DFT results

| formula | space group | case | theory | strain component in the direction normal to (0001) [%] |
|---|---|---|---|---|
| trigonal Hg₃SSeTe | P3m1 | +1.6% (0001) biaxial strain | PBE | -1.189 |
| rhombohedral ordered Sn₀.₅Ge₀.₅Se₀.₅Te₀.₅ | R3m | -3% (0001) biaxial strain | PBEsol | 3.318 |
| trigonal NbAlN₂ | P3̄m1 | +2.4% (0001) biaxial strain | PBE | -0.729 |
| trigonal ordered W₀.₅Mo₀.₅N | P3̄m1 | -1% (0001) biaxial strain | PBE | 0.615 |
| trigonal ordered Ga₀.₁₂₅Al₀.₈₇₅N | P3m1 | -0.75% (0001) biaxial strain | PBE | 0.391 |
| SiGe3 | P3m1 | -0.75% biaxial strain in the (0001) plane | LDA | 0.259 |
| hexagonal ordered W₀.₅Mo₀.₅Se₂ | P6̄m2 | +2% (0001) biaxial strain | r2SCAN+D3(BJ) | -0.872 |
| trigonal Hf₂ZrVSe₈ | P3̄m1 | +1% (0001) biaxial strain | PBE+D3(BJ) | -0.524 |